DFT results

We ran r2SCAN+rVV10 on the reaction O-SiH3* + OH → O-SiH2* + H2O (hydrogen abstraction by a radical; following O-H* + SiH3(NiPr2) → O-SiH3* + HNiPr2; the grafted Si is bonded to one O of the surface) on α-cristobalite SiO2(101) surface with 4.9 single silanol groups/nm² (slab area 1.63 nm² per cell) (remark: not checked against measurements; no saddle was found) and found that its forward activation energy Ea (from the initial state) is 0.00 eV and its overall activation energy (maximum energy increase from any state to any later state, including desorption) is 0.64 eV.
When the reaction CH3* + H* → CH4(g) (recombinative desorption) at neighbouring atoms of two dimers in one row (Ge-CH3 and Ge-H) on H-terminated Ge(001)-(2×1) except at the reaction site (periodic surface cell, 2.56 nm²) is calculated with HSE06-D3(BJ)//r2SCAN+rVV10 (remark: r2SCAN+rVV10 missed its lab check on barriers), the activation energy Ea is 2.64 eV and the reverse barrier height with respect to the products in their adsorbed state is 1.51 eV.